Task: estimate the GGA-PBE result for the (112) facet of CaAl4 [I4/mmm, #139].
Answer: surface energy σ 0.68 J/m2